Computed values

1. TlBiS$_{2}$ (thallium bismuth disulfide) (R$\bar{3}$m, No. 166): r²SCAN+rVV10 net magnetic moment 0.00 μB/atom
2. Ca2 H4 Pd1 (I4mm, No. 107): DFT (r2SCAN) net magnetic moment 0.00 μB/atom
3. C1 F1 Na1 O3 Ra1 (P$\bar{6}$, No. 174): DFT (r2SCAN) net magnetic moment 0.00 μB/atom
4. CaAlSn (P-6m2): DFT (r2SCAN) net magnetic moment 0.00 μB/atom
5. F5 Li3 Mo1 (Cm, No. 8): r²SCAN+U net magnetic moment 0.00 μB/atom
6. Ga1 Nb4 Sc1 Si3 (Pc, No. 7): DFT (r2SCAN) net magnetic moment 0.00 μB/atom
7. ZnAlCl4 (P-3): DFT (r2SCAN) net magnetic moment 0.00 μB/atom
8. Cs1 H1 Nb2 O5 (Pna2$_{1}$, No. 33): PBE0 net magnetic moment 0.00 μB/atom
9. Cr2O3 (R-3c): r²SCAN+U net magnetic moment 0.00 μB/atom
10. F1 In1 N2 Zn2 (I$\bar{4}$m2, No. 119): r²SCAN+rVV10 net magnetic moment 0.00 μB/atom
11. InBr (indium monobromide) (Fm$\bar{3}$m, No. 225): HSE06+D3 net magnetic moment 0.00 μB/atom
12. RhS2 (Pa-3): DFT (PBEsol) net magnetic moment 0.00 μB/atom
13. Al1 Ga1 Ru1 (P4/nmm, No. 129): r²SCAN+rVV10 net magnetic moment 0.00 μB/atom
14. SrBi2S4 (Pnma): r²SCAN+rVV10 net magnetic moment 0.00 μB/atom
15. Ca3Ti2O7 (Cmc21): DFT (r2SCAN) net magnetic moment 0.00 μB/atom
16. Au2 Mg2 Sr3 Te2 (R$\bar{3}$m, No. 166): r²SCAN+rVV10 net magnetic moment 0.00 μB/atom
17. LiBeBr3 (C2/c): r²SCAN+rVV10 net magnetic moment 0.00 μB/atom
18. Na2CoRhO4 (P-3m1): r²SCAN+U net magnetic moment 0.00 μB/atom
19. Al2 Ca1 Se4 (P4/nbm, No. 125): DFT (r2SCAN) net magnetic moment 0.00 μB/atom
20. Re1 Zn1 (P$\bar{6}$m2, No. 187): DFT (r2SCAN) net magnetic moment 0.00 μB/atom
21. Bi2S3 (P-3m1): r²SCAN+rVV10 net magnetic moment 0.00 μB/atom
22. Sc2Sn7 (Immm): DFT (r2SCAN) net magnetic moment 0.00 μB/atom
23. WIr2 (Immm): DFT (r2SCAN) net magnetic moment 0.00 μB/atom
24. Ac1 Bi1 I1 (Cmcm, No. 63): vdW-DF3-opt2 net magnetic moment 0.00 μB/atom
25. H6 Sn1 Sr1 (R$\bar{3}$m, No. 166): DFT (r2SCAN) net magnetic moment 0.00 μB/atom
26. LiCoP2Se6 (R3): r²SCAN+rVV10 net magnetic moment 0.00 μB/atom
27. Zr2NbSi (I-4): DFT (r2SCAN) net magnetic moment 0.00 μB/atom
28. Ba1 H4 Na1 Rh1 (P4/nmm, No. 129): DFT (r2SCAN) net magnetic moment 0.00 μB/atom
29. Be3 Ir1 (P6$_{3}$/mmc, No. 194): DFT (r2SCAN) net magnetic moment 0.00 μB/atom
30. I2 N1 O1 Zr2 (Pmm2, No. 25): rev-vdW-DF2 net magnetic moment 0.00 μB/atom
31. Li2 Si3 Tc1 (P6$_{3}$/mmc, No. 194): DFT (r2SCAN) net magnetic moment 0.00 μB/atom
32. Cs2 Mn1 Te2 (Ibam, No. 72): r²SCAN+rVV10 net magnetic moment 0.00 μB/atom